Simulation summary

Compound & Symmetry & Theory & Result \\
\hline
CuInTi & P6$_{3}$/mmc & r2SCAN meta-GGA & interband ε2 (0.5 eV) 26; interband ε2 (0.75 eV) 31; interband ε2 (1 eV) 27; interband ε2 (1.25 eV) 25; interband ε2 (1.5 eV) 24; interband ε2 (2 eV) 17 \\
C15 TaV$_{2}$ & Fd$\bar{3}$m & r2SCAN meta-GGA & interband ε2 (0.5 eV) 45; interband ε2 (0.75 eV) 47; interband ε2 (1 eV) 36; interband ε2 (1.25 eV) 32; interband ε2 (1.5 eV) 36; interband ε2 (2 eV) 42 \\
AgCa$_{3}$Ge$_{3}$ & C2/m & r2SCAN meta-GGA & interband ε2 (0.5 eV) 10; interband ε2 (0.75 eV) 8.6; interband ε2 (1 eV) 10; interband ε2 (1.25 eV) 11; interband ε2 (1.5 eV) 9.9; interband ε2 (2 eV) 14 \\
LaPt5Sn2 & Immm & r2SCAN meta-GGA & interband ε2 (3 eV) 9.5; interband ε2 (5 eV) 7.2 \\
La$_{2}$MgRu & Cmcm & r²SCAN+rVV10 & interband ε2 (3 eV) 13; interband ε2 (5 eV) 6.0 \\
Mg$_{2}$Pd$_{9}$Y & R$\bar{3}$m & r2SCAN meta-GGA & interband ε2 (0.5 eV) 99; interband ε2 (0.75 eV) 74; interband ε2 (1 eV) 43; interband ε2 (1.25 eV) 32; interband ε2 (1.5 eV) 25; interband ε2 (2 eV) 17 \\
LaAg3Ga & Cm & r2SCAN meta-GGA & interband ε2 (0.5 eV) 65; interband ε2 (0.75 eV) 70; interband ε2 (1 eV) 47; interband ε2 (1.25 eV) 34; interband ε2 (1.5 eV) 26; interband ε2 (2 eV) 15 \\
Nb$_{2}$PtTe$_{6}$ & C2/m & r²SCAN+rVV10 & interband ε2 (3 eV) 13; interband ε2 (5 eV) 9.0 \\
GaSc$_{2}$Si & Amm2 & r2SCAN meta-GGA & interband ε2 (0.5 eV) 30; interband ε2 (0.75 eV) 32; interband ε2 (1 eV) 19; interband ε2 (1.25 eV) 11; interband ε2 (1.5 eV) 15; interband ε2 (2 eV) 13 \\
CuPdScZr & F$\bar{4}$3m & r2SCAN meta-GGA & interband ε2 (0.5 eV) 100; interband ε2 (0.75 eV) 48; interband ε2 (1 eV) 22; interband ε2 (1.25 eV) 14; interband ε2 (1.5 eV) 12; interband ε2 (2 eV) 7.4 \\
Ca$_{2}$MgNi$_{4}$P$_{3}$ & P$\bar{4}$m2 & r2SCAN meta-GGA & interband ε2 (3 eV) 9.0; interband ε2 (5 eV) 6.4 \\
NiP$_{2}$PdSr$_{2}$ & P$\bar{6}$m2 & r2SCAN meta-GGA & interband ε2 (3 eV) 4.6; interband ε2 (5 eV) 4.9 \\
AgMg$_{2}$Zn$_{3}$ & R$\bar{3}$m & r2SCAN meta-GGA & interband ε2 (3 eV) 9.6; interband ε2 (5 eV) 2.0 \\
AlIrPtZn & P4mm & r2SCAN meta-GGA & interband ε2 (0.5 eV) 45; interband ε2 (0.75 eV) 42; interband ε2 (1 eV) 32; interband ε2 (1.25 eV) 29; interband ε2 (1.5 eV) 20; interband ε2 (2 eV) 15 \\
CuP$_{3}$Pd$_{4}$Sr$_{2}$ & P$\bar{4}$m2 & r2SCAN meta-GGA & interband ε2 (0.5 eV) 31; interband ε2 (0.75 eV) 24; interband ε2 (1 eV) 22; interband ε2 (1.25 eV) 15; interband ε2 (1.5 eV) 16; interband ε2 (2 eV) 12 \\
Al$_{3}$CuRh$_{4}$ & Pmmm & r2SCAN meta-GGA & interband ε2 (0.5 eV) 46; interband ε2 (0.75 eV) 31; interband ε2 (1 eV) 29; interband ε2 (1.25 eV) 23; interband ε2 (1.5 eV) 24; interband ε2 (2 eV) 21 \\
AgEuSb & P6$_{3}$/mmc & r²SCAN+rVV10 & interband ε2 (0.5 eV) 12; interband ε2 (0.75 eV) 9.5; interband ε2 (1 eV) 8.0; interband ε2 (1.25 eV) 4.4; interband ε2 (1.5 eV) 4.6; interband ε2 (2 eV) 13 \\
RhCuZn4 & Cmcm & r2SCAN meta-GGA & interband ε2 (3 eV) 12; interband ε2 (5 eV) 7.9 \\
Bi$_{2}$InMg$_{2}$ & P2$_{1}$/m & r²SCAN+rVV10 & interband ε2 (0.5 eV) 24; interband ε2 (0.75 eV) 16; interband ε2 (1 eV) 16; interband ε2 (1.25 eV) 26; interband ε2 (1.5 eV) 25; interband ε2 (2 eV) 28 \\
Al$_{3}$CoSi$_{2}$Zr$_{3}$ & P$\bar{6}$2m & r2SCAN meta-GGA & interband ε2 (0.5 eV) 51; interband ε2 (0.75 eV) 25; interband ε2 (1 eV) 22; interband ε2 (1.25 eV) 28; interband ε2 (1.5 eV) 27; interband ε2 (2 eV) 23 \\
ordered Hf$_{0.5}$Zr$_{1.5}$Cu & P4/mmm & r2SCAN meta-GGA & interband ε2 (0.5 eV) 85; interband ε2 (0.75 eV) 54; interband ε2 (1 eV) 42; interband ε2 (1.25 eV) 34; interband ε2 (1.5 eV) 28; interband ε2 (2 eV) 19 \\
AgBaMg$_{2}$Pt & I4mm & r2SCAN meta-GGA & interband ε2 (0.5 eV) 45; interband ε2 (0.75 eV) 48; interband ε2 (1 eV) 53; interband ε2 (1.25 eV) 30; interband ε2 (1.5 eV) 17; interband ε2 (2 eV) 8.8 \\
CaIn$_{3}$Zn & I4mm & r2SCAN meta-GGA & interband ε2 (3 eV) 16; interband ε2 (5 eV) 3.3 \\
Er$_{5}$NiPb$_{3}$ & P6$_{3}$/mcm & r2SCAN meta-GGA & interband ε2 (0.5 eV) 54; interband ε2 (0.75 eV) 39; interband ε2 (1 eV) 25; interband ε2 (1.25 eV) 20; interband ε2 (1.5 eV) 19; interband ε2 (2 eV) 17 \\